hybrid DFT (HSE06) gives Ru replacing Ti in tetragonal perovskite BTO (remark: the perfect host is probably unstable at 0 K) a nearest-neighbor Ru-O distance (charge state +1) of 1.85 Å, a Ru dopant offset from the lattice site at q = +1 of 0.13 Å, a nearest-neighbor Ru-O distance (charge state 0) of 1.93 Å, a Ru dopant offset from the lattice site at q = 0 of 0.14 Å, a nearest-neighbor Ru-O distance (charge state -1) of 2.04 Å and a Ru dopant offset from the lattice site at q = -1 of 0.13 Å.
DFT (PBEsol) gives Cu on Al's site paired with one Al vacancy in Cu3Al (space group Pmmn) (with the a axis shorter than b) (remark: the same calculation in r2SCAN missed its lab check on diffusion in compounds; its lowest form is Cu vacancy plus 2 × Cu on Al's site) a migration barrier along the a axis of 1.01 eV, a sum of defect formation energy and migration barrier along a, stoichiometric crystal at 300 °C of 2.75 eV, an activation energy for a-axis migration, measured from the lowest-lying metastable configuration on the path of 0.86 eV, an activated-state energy for defect transport in the a direction, measured from the unreconstructed structure of 0.75 eV, a migration barrier along b of 1.01 eV and an E_f + E_m for diffusion along [010], stoichiometric crystal at 300 °C of 2.75 eV.
ωB97X-D3(BJ) predicts that the gas-phase ligand exchange MoO2(acac)2 + AlH3 → MoH(O)2(acac) + AlH2(acac) (acac: acetylacetonate) has a Δ_rS(298 K, 1 bar) of 37.8 J/(mol K) and a zero-point energy correction to the reaction enthalpy of 9.5 kJ/mol.
ωB97M-V//ωB97X-D3(BJ) gives gaseous MoCpCl⁺ (quartet, cation of: chloro(cyclopentadienyl)molybdenum) (remark: the doublet is spin-contaminated, so the true gap may differ much) a change in electronic energy from quartet to doublet of 0.50 eV.
r2SCAN+rVV10 predicts that monolayer SnS2 on monolayer ZrS2 in antiparallel AbC BaC stacking (sites lettered from the bottom, anions in capitals, strained to a common lattice) (remark: not checked against measurements) has a zone-center VBM energy with the top-side vacuum level set to zero of -6.816 eV, a wavefunction weight on layer 1 from the bottom at the valence band edge E_v of 100 %, a wavefunction weight on layer 2 from the bottom at the valence band edge E_v of 0.00 %, an E_C(M) − E_vac,top of -5.396 eV, a fraction of the CBM probability density in layer 1 from the bottom of 77 % and a fraction of the CBM probability density in layer 2 from the bottom of 23 %.
ωB97M-V//ωB97X-D3(BJ) predicts that gaseous Mo(NCMe)2⁺ (cation of: bis(acetonitrile)molybdenum) has a 2S+1 (ground state) of 6.
r2SCAN+SOC + Boltzmann transport with a constant mean free path predicts that RhLa2Si3 (space group P6/mmm) (r2SCAN structure) (remark: the same calculation in r2SCAN missed its lab check) has a n_H(295 K) from the magnitude of the mean Hall coefficient of 0.984 ×10²² cm⁻³ and a Hall mobility at 295 K divided by the mean free path in nm of 2.00 cm² V⁻¹ s⁻¹.
DFT (r2SCAN) gives WSi2 (tungsten disilicide) (space group I4/mmm) (C11b structure, under a constant hydrostatic tension of 2 GPa, in tension along [100], other stresses relaxed, stress and strain counted from the hydrostatic state) (remark: not checked against measurements; in r2SCAN an instability sets in before the peak) an ideal tensile strength (first maximum of the true stress) of 39.4 GPa and an engineering strain at the peak of the tensile stress–strain curve of 15.6 %.
HSE06 on r2SCAN geometries predicts that an O atom (bonded to 3 Ga at 1.88 to 1.92 Å) in amorphous In-Ga oxide (In:Ga = 1:2) (defect-free, quenched sample 2) (remark: such values missed their lab check; a learned potential made the glass) has a ¹⁷O quadrupolar coupling constant C_Q of 6.27 MHz.
rev-vdW-DF2 predicts that Ag on Sn's site in free-standing monolayer 1T-SnS2 (remark: the same atoms are lower as another defect; such values missed their lab check) has a (+2/+1) charge transition level above the VBM of -0.67 eV, a (+2/+1) charge transition level below the CBM of 2.15 eV, a charge-state transition energy E(+2/+1) on the absolute vacuum scale of -7.61 eV, a (+1/0) charge transition level above the VBM of 0.24 eV, a (+1/0) charge transition level below the CBM of 1.25 eV and a charge-state transition energy E(+1/0) on the absolute vacuum scale of -6.71 eV.
DFT (r2SCAN) predicts that a Zn atom (bonded to 4 O; 3.66 Å from the defect) at an O vacancy holding one H (charge +1; as H on metal; the missing O was bonded to 3 In and 1 Zn; nearest metals Zn at 1.9 Å, In at 2.1 Å, In at 2.5 Å, In at 2.6 Å and Zn at 3.5 Å) in amorphous multicomponent oxide with In, Ga and Zn cations in a mole ratio of 2:1:1 (remark: not checked against measurements; a learned potential made the glass; without the cell's charged background, about 0.2 eV higher per unit of positive charge; with the core hole its sign may differ) has an initial-state Zn 1s core-level binding energy shift relative to the Zn average in the defect-free film of -0.25 eV and an initial-state chemical shift of the Zn 1s XPS binding energy from the same atom's defect-free value of 0.21 eV.
PBE0-D3(BJ) on r2SCAN+rVV10 geometries gives the reaction Si-C + HBr → Si-Br + H-C of one molecule with one Si-C bond in hydrogenated amorphous silicon carbonitride (SiCN:H) with 39% H (modelled as Si36N22C28H54) (at one 1.89 Å bond picked for a low transition state, with the attacked Si bonded to 1 H, 2 N and 1 C, and the leaving C to 1 H and 3 Si at angles of 99°, 112° and 124° to the bond) (remark: barely checked against measurements; the glass is a bond-switching model; probably about 0.2 eV too low, to judge by coupled cluster on molecules; the highest of 2 saddles) a TS energy (relative to the isolated molecule and bare glass) of 0.48 eV and an activation energy E_a from the lowest-energy pre-reaction state at the bond of 1.01 eV.
PBE0-D3(BJ)/SMD//B3LYP-D4 gives the aqueous cleavage of the Si-Cl bond of Si(OSiH3)(OH)2-Cl (a cluster model of SiO2 with leftover Cl) by water (helped by HF) (3 further explicit waters, etchant at 1 mol/L, associative path) (remark: this method missed its lab check) a ΔG‡(25 °C, largest rise from reactants or any earlier minimum) of 50.4 kJ/mol and a log10 k (Eyring, per bond, k in s⁻¹, 25 °C, 1 M etchant) of 4.0.
hybrid DFT (HSE06) predicts that Pt replacing Si in zinc-blende Si0.5Ge0.5 (space group F-43m) (an ordered alloy, in its lowest form at each charge) (remark: the same atoms are lower as another defect; the spin is unsure; not checked against measurements) has a ΔE^f (q = 0, hydrostatic, ΔV/V_0 = -1.5%) of 5 meV, a ΔE^f (q = 0, hydrostatic, ΔV/V_0 = +1.5%) of -5 meV, a strain-induced change in formation energy of the defect in charge state 0, most favourable orientation, (001) biaxial strain of -2% of -334 meV, a strain-induced change in formation energy of the defect in charge state 0, most favourable orientation, (001) biaxial strain of +2% of -165 meV, an E_form(ε = -1%) − E_form(ε = 0), uniaxial σ ∥ [110], q = 0, lowest-energy orientation of -75 meV and an E_form(ε = +1%) − E_form(ε = 0), uniaxial σ ∥ [110], q = 0, lowest-energy orientation of -78 meV.
transition-state theory on rev-vdW-DF2//r2SCAN+rVV10 gives the reaction MoCl5 → MoCl4* + Cl* at a full inhibitor layer of dichlorodimethylsilane (bound by SiMe2Cl2 → SiC2H6* + 2 Cl*; 2.0 per nm²), less one molecule per cell, on bare W(110) (1.48 nm² cell, gas at 10 Pa) (remark: not checked against measurements; from a constrained structure, not a true saddle; the inhibitors move aside, over an unknown barrier; the product can fall back, so it assumes a further step that takes 1 s; with estimated vibrations) a log10 of the net turnover frequency in s⁻¹ at 250 °C, neglecting competing reactions of -2.2, a log10 of the net turnover frequency in s⁻¹ at 400 °C, neglecting competing reactions of -1.5 and a log10 of the net turnover frequency in s⁻¹ at 550 °C, neglecting competing reactions of -1.0.
transition-state theory on r2SCAN+rVV10 (no better than guessing on published processes) gives the initial uptake of tricarbonyl(cycloheptatriene)molybdenum after the inhibitor ethanol (100 Pa; a full layer wherever it stays) on clean Mo(110) compared with amorphous SiO2 with an OH density of 4.1 nm⁻² (precursor at 10 Pa) (remark: this method missed its lab check on sticking probabilities; first steps on ideal surfaces, not a film's selectivity; one patch of a glass that a learned potential made; the slab has a lower form; this approach missed its lab check on selectivity; uptake on Mo(110) is rough; uptake on SiO2 may be too low) a log10 uptake rate on Mo(110) minus log10 uptake rate on SiO2 at 150 °C of -13.8.